1. cobalt metal [P6₃/mmc, #194], constant hydrostatic P = 8 GPa, tension ∥ [0001], other σ_ij relaxed, σ and ε referenced to the state under P alone: DFT (PBEsol) (remark: past the first instability in PBEsol) shortest interatomic distance d(Co–Co) at the highest stress for pairs that were neighbours before straining 2.35 Å, max. Co-Co interatomic distance at max. stress (zero-strain neighbor list) 2.85 Å